DFT results

r2SCAN+rVV10 predicts that the reaction O-H* + Mo(PhEt)2 → O-Mo(PhEt)(PhEt·H)* (Mo(PhEt)2 = bis(ethylbenzene)molybdenum) at a full inhibitor layer of trimethoxy(propyl)silane (bound by Si(nPr)(OMe)3 + H* → SiC5H13O2* + CH4O; 2.8 per nm²), less one molecule per cell, on amorphous SiO2 with 4.1 OH per nm² (1.45 nm² cell) (remark: an unconfirmed saddle; one patch of a glass that a learned potential made; the slab has a lower form) has a reacting H-C distance at the transition state of 1.45 angstrom, a reacting Mo-O distance at the transition state of 2.14 angstrom, a reacting O-H distance at the transition state of 1.15 angstrom and a reacting Mo-C distance at the transition state of 3.21 angstrom. transition-state theory on optB88-vdW//r2SCAN+rVV10 gives the reaction [C4H10N]* + MoCl5 → Cl* + [C4H10N]MoCl4 at a full inhibitor layer of butylamine (bound by BuNH2 → C4H10N* + ½ H2; 5.9 per nm²) on bare Mo(110) (1.54 nm² cell, gas at 10 Pa) (remark: not checked against measurements; each molecule is taken to wait as the bound ion; from a constrained structure, not a true saddle; the adsorbed precursor is ionized, so this holds only at about one per cell; the top may be a constrained point on the way into the layer; with estimated vibrations) a log10 of the net rate per site in s⁻¹ at 250 °C, ignoring competing reactions of -14.0, a log10 of the net rate per site in s⁻¹ at 400 °C, ignoring competing reactions of -10.3 and a log10 of the net rate per site in s⁻¹ at 550 °C, ignoring competing reactions of -8.5. r2SCAN-D4/SMD//B3LYP-D4 with no outer waters predicts that the aqueous speciation reaction [TaO(OH)$_{3}$(H$_{2}$O)$_{2}$] + C$_{3}$H$_{7}$NO$_{2}$ = [TaO(C$_{3}$H$_{7}$NO$_{2}$)(OH)$_{3}$(H$_{2}$O)] + H$_{2}$O (ligand, in any protonation state: L-alaninate) (remark: not checked against measurements, and ωB97M-V/SMD's mean absolute error on binding constants is 8.1 log units) has a common logarithm of the reaction equilibrium constant at 25 °C of 4.1. r²SCAN predicts that the Σ9 (110) twist grain boundary in fcc Cu (remark: not checked against measurements) has an ideal fracture energy referenced to plain, relaxed crystal surfaces of 2.64 J/m2 and an energy per unit area to cleave the defect-free crystal along the boundary planes of 3.70 J/m2.